DFT results

orthorhombic Y2Sc3AlIn2N8 (Pmm2, No. 25) was studied in r²SCAN (remark: doubtful: the cell and its end members may not have kept one structure), where its mixing energy relative to Y2Sc3In3N8 and Y2Sc3Al3N8 in the Pmm2 structure equals 5.464 meV per atom.